Computed values

| crystal | method | A_iso(¹³C, C1) [MHz] | mean number of nuclear memory spins per centre | inhomogeneous dephasing time T_2* [µs] |
|---|---|---|---|---|
| diamond NV⁻ colour centre with strain components of (+2, +2, +2)% at a ¹³C concentration of 0.8% | VASP (PBE) and PyCCE | 86.9 | 0.236 | 3.15 |